{"formula": "RhIrSe6", "sg": "P-1", "xc": "r2SCAN", "400–700 nm absorption cross section per volume of a sphere in water in the small-particle limit [μm²/μm³]": 9.8, "700–1350 nm absorption cross section per volume of a sphere in water in the small-particle limit [μm²/μm³]": 2.3}
{"formula": "Ti2SbN", "sg": "P63/mmc", "xc": "r2SCAN", "400–700 nm absorption cross section per volume of a sphere in water in the small-particle limit [μm²/μm³]": 17, "700–1350 nm absorption cross section per volume of a sphere in water in the small-particle limit [μm²/μm³]": 4.6}